Computed values

Ga2B5As2Sb5 [R3m, rhombohedral] by MACE-MPA-0 (machine-learned potential) (remark: doubtful: it relaxed to a cell whose proportions differ from the given one's by over 8%) -> C44 24.77 GPa, ν_H 0.349, empirically estimated Vickers hardness 3.840 GPa, polycrystalline longitudinal elastic wave velocity v_l 4.360 km/s, transverse acoustic velocity v_T in polycrystalline form 2.098 km/s, θ_D from elastic constants 260.7 K
ZnCuZrHf [P4mm, tetragonal] by PET-OMat-S (machine-learned potential) -> C44 55.11 GPa, ν_H 0.375, polycrystalline longitudinal elastic wave velocity v_l 4.039 km/s, transverse acoustic velocity v_T in polycrystalline form 1.806 km/s, θ_D from elastic constants 232.4 K
CdHgZnSe3 [P3m1] by PET-MAD-S 1.6 (machine-learned potential) -> C44 15.70 GPa, ν_H 0.345, polycrystalline longitudinal elastic wave velocity v_l 3.426 km/s, transverse acoustic velocity v_T in polycrystalline form 1.668 km/s, θ_D from elastic constants 186.0 K
ordered GaP0.25As0.25Sb0.5 [I-4, tetragonal] by PET-MAD-S 1.6 (machine-learned potential) -> C44 48.09 GPa, ν_H 0.239, empirically estimated Vickers hardness 5.597 GPa, polycrystalline longitudinal elastic wave velocity v_l 4.543 km/s, transverse acoustic velocity v_T in polycrystalline form 2.660 km/s, θ_D from elastic constants 300.7 K
InTlCuAgS4 [I-4, tetragonal] by PBEsol -> C44 28.07 GPa, ν_H 0.365, polycrystalline longitudinal elastic wave velocity v_l 4.030 km/s, transverse acoustic velocity v_T in polycrystalline form 1.859 km/s, θ_D from elastic constants 220.1 K
Ga7P2As3Sb2 [R3m, rhombohedral] by PBEsol -> C44 35.11 GPa, ν_H 0.255, empirically estimated Vickers hardness 5.799 GPa, polycrystalline longitudinal elastic wave velocity v_l 4.768 km/s, transverse acoustic velocity v_T in polycrystalline form 2.736 km/s, θ_D from elastic constants 315.7 K
RbCdAs [P4/nmm] by SevenNet-0 (machine-learned potential) -> C44 7.87 GPa, ν_H 0.249, polycrystalline longitudinal elastic wave velocity v_l 2.097 km/s, transverse acoustic velocity v_T in polycrystalline form 1.211 km/s, θ_D from elastic constants 126.9 K
Ga3BP4 [R3m, rhombohedral] by PET-OMat-S (machine-learned potential) -> C44 50.24 GPa, ν_H 0.235, empirically estimated Vickers hardness 8.481 GPa, polycrystalline longitudinal elastic wave velocity v_l 6.478 km/s, transverse acoustic velocity v_T in polycrystalline form 3.812 km/s, θ_D from elastic constants 475.9 K
Au2ScMgSi2 [P-6m2, hexagonal] by PET-OMAD-S (machine-learned potential) -> C44 44.54 GPa, ν_H 0.284, polycrystalline longitudinal elastic wave velocity v_l 4.558 km/s, transverse acoustic velocity v_T in polycrystalline form 2.504 km/s, θ_D from elastic constants 322.6 K
Ru4ZrSi3 [P4/mmm, tetragonal] by MACE-MPA-0 (machine-learned potential) -> C44 95.68 GPa, ν_H 0.321, polycrystalline longitudinal elastic wave velocity v_l 6.928 km/s, transverse acoustic velocity v_T in polycrystalline form 3.560 km/s, θ_D from elastic constants 495.0 K
ordered InP0.8Sb0.2 [I-4, tetragonal] by GFN1-xTB (tight binding) -> C44 26.53 GPa, ν_H 0.358, empirically estimated Vickers hardness 2.999 GPa, polycrystalline longitudinal elastic wave velocity v_l 4.280 km/s, transverse acoustic velocity v_T in polycrystalline form 2.013 km/s, θ_D from elastic constants 222.7 K
MoZnAl2 [I-4m2] by SevenNet-0 (machine-learned potential) -> C44 42.06 GPa, ν_H 0.429, polycrystalline longitudinal elastic wave velocity v_l 5.438 km/s, transverse acoustic velocity v_T in polycrystalline form 1.913 km/s, θ_D from elastic constants 264.0 K